Simulation summary

Compound & System & Functional & Remark & Result \\
\hline
a-In–Ga–Zn–O with cation ratio In:Ga:Zn = 10:1:1 & In atom (bonded to 6 O; 3.91 Å from the defect) at an O vacancy (charge 0; the missing O was bonded to 2 In and 1 Zn; nearest metals In at 1.7 Å, In at 1.9 Å, Zn at 2.1 Å, In at 3.4 Å and In at 3.5 Å) & HSE06 on r2SCAN geometries & such values missed their lab check, which had only other elements; a learned potential made the glass; it may ionize in a larger cell & ¹¹⁵In quadrupolar coupling constant C_Q 257 MHz \\
a-In–Ga–Zn–O with cation ratio In:Ga:Zn = 1:1:2 & In atom (bonded to 5 O; 3.29 Å from the defect) at interstitial H (charge -1; as a hydroxyl; nearest metals Zn at 2.3 Å, Zn at 2.3 Å, Ga at 2.5 Å, Ga at 2.8 Å and In at 3.0 Å) & LAK on r2SCAN geometries & such values missed their lab check, which had only other elements; a learned potential made the glass; metals trap two of the electrons, and in HSE06 such forms are almost never as stable as charge +1 & ¹¹⁵In quadrupolar coupling constant C_Q -158 MHz \\
a-In–Ga–Zn–O with cation ratio In:Ga:Zn = 2:1:2 & In atom (bonded to 5 O; 2.68 Å from the defect) at interstitial H (charge -1; as a hydroxyl; nearest metals Zn at 2.6 Å, In at 2.7 Å, In at 2.7 Å, Zn at 2.9 Å and In at 2.9 Å) & r2SCAN meta-GGA & such values missed their lab check, which had only other elements; a learned potential made the glass; it may ionize in a larger cell; metals trap two of the electrons, and in HSE06 such forms are almost never as stable as charge +1 & ¹¹⁵In quadrupolar coupling constant C_Q 269 MHz; η (EFG) 0.33 \\
a-InGaZnO$_4$ (low density, 4.75 g/cc) & In atom (bonded to 5 O; 3.80 Å from the defect) at an O vacancy holding one H (charge -1; as H on metal; the missing O was bonded to 1 In, 1 Ga and 1 Zn; nearest metals Zn at 1.6 Å, Ga at 2.0 Å, In at 2.5 Å, Ga at 3.2 Å and Zn at 3.7 Å) & LAK on r2SCAN geometries & such values missed their lab check, which had only other elements; a learned potential made the glass; metals trap two of the electrons, and in HSE06 such forms are almost never as stable as charge +1 & ¹¹⁵In quadrupolar coupling constant C_Q 247 MHz \\
a-In–Ga–Zn–O with cation ratio In:Ga:Zn = 3:1:2 & In atom (bonded to 5 O at 2.09 to 2.25 Å), pristine, quenched model 5 & r2SCAN with semicore states & such values missed their lab check, which had only other elements; a learned potential made the glass & ¹¹⁵In quadrupolar coupling constant C_Q 196 MHz \\
In-Zn-O in the amorphous phase (In:Zn at. ratio 5:1) & In atom (with a share of the trapped electrons; neighbours O at 2.10, 2.19, 2.32, 2.34 and 2.47 Å; nearest metal In at 2.84 Å; 2.22 Å from the defect) at an O vacancy (charge 0; the missing O was bonded to 4 In; nearest metals In at 2.1 Å, In at 2.2 Å, In at 2.6 Å, In at 2.7 Å and Zn at 3.3 Å) & HSE06 on r2SCAN geometries & such values missed their lab check, which had only other elements; a learned potential made the glass; the structure isn't a minimum in HSE06 & ¹¹⁵In quadrupolar coupling constant C_Q -270 MHz; η (EFG) 0.87 \\
a-In–Ga–Zn–O with cation ratio In:Ga:Zn = 3:1:1 & In atom (bonded to 6 O; to 5 O without the defect; 2.63 Å from the defect) at interstitial H (charge -1; as a hydroxyl; nearest metals Zn at 2.3 Å, Zn at 2.4 Å, Ga at 2.5 Å, Ga at 2.6 Å and In at 2.6 Å) & r2SCAN meta-GGA & such values missed their lab check, which had only other elements; a learned potential made the glass; it may ionize in a larger cell; metals trap two of the electrons, and in HSE06 such forms are almost never as stable as charge +1 & ¹¹⁵In quadrupolar coupling constant C_Q 179 MHz; η (EFG) 0.87 \\
In-Zn-O in the amorphous phase (In:Zn at. ratio 1:3) & In atom (bonded to 6 O; to 5 O without the defect; 2.72 Å from the defect) at an O vacancy (charge +2; the missing O was bonded to 2 In and 1 Zn; nearest metals In at 2.3 Å, Zn at 2.3 Å, In at 2.7 Å, Zn at 2.8 Å and Zn at 2.9 Å) & r2SCAN meta-GGA & such values missed their lab check, which had only other elements; a learned potential made the glass; the sign means little, as η is near 1 & ¹¹⁵In quadrupolar coupling constant C_Q 261 MHz; η (EFG) 0.95 \\
a-In–Ga–Zn–O with cation ratio In:Ga:Zn = 5:1:3 & In atom (bonded to 5 O; to 6 O without the defect; 2.42 Å from the defect) at an O vacancy (charge 0; the missing O was bonded to 2 In and 2 Zn; nearest metals Zn at 1.7 Å, Zn at 1.8 Å, In at 2.4 Å, In at 2.7 Å and Zn at 2.7 Å) & HSE06 on r2SCAN geometries & such values missed their lab check, which had only other elements; a learned potential made the glass & ¹¹⁵In quadrupolar coupling constant C_Q 242 MHz \\
a-In–Ga–Zn–O with cation ratio In:Ga:Zn = 4:2:3 & In atom (with a share of the trapped electrons; neighbours O at 2.24, 2.24, 2.26 and 2.32 Å; nearest metal Zn at 2.72 Å; 2.08 Å from the defect) at an O vacancy (charge 0; the missing O was bonded to 3 In and 1 Zn; nearest metals Zn at 1.8 Å, In at 2.1 Å, In at 2.6 Å, In at 2.7 Å and Ga at 3.1 Å) & HSE06 on r2SCAN geometries & such values missed their lab check, which had only other elements; a learned potential made the glass & ¹¹⁵In quadrupolar coupling constant C_Q -297 MHz; η (EFG) 0.43 \\
In-Ga-O in the amorphous phase (In:Ga at. ratio 1:1) & In atom (bonded to 4 O and 1 H; to 5 O without the defect; 1.97 Å from the defect) at an O vacancy holding one H (charge -1; as H on metal; the missing O was bonded to 3 In; nearest metals In at 1.6 Å, In at 2.1 Å, Ga at 3.1 Å, In at 3.5 Å and In at 3.6 Å) & HSE06 on r2SCAN geometries & such values missed their lab check, which had only other elements; a learned potential made the glass; it may ionize in a larger cell; metals trap two of the electrons, and in HSE06 such forms are almost never as stable as charge +1 & ¹¹⁵In quadrupolar coupling constant C_Q 298 MHz \\
a-In–Ga–Zn–O with cation ratio In:Ga:Zn = 2:1:1 & In atom (bonded to 5 O; 3.75 Å from the defect) at an O vacancy (charge 0; the missing O was bonded to 1 Ga and 2 Zn; nearest metals Ga at 1.6 Å, Zn at 1.6 Å, Zn at 2.8 Å, Zn at 3.0 Å and Zn at 3.3 Å) & r2SCAN meta-GGA & such values missed their lab check, which had only other elements; a learned potential made the glass & ¹¹⁵In quadrupolar coupling constant C_Q 287 MHz; η (EFG) 0.66 \\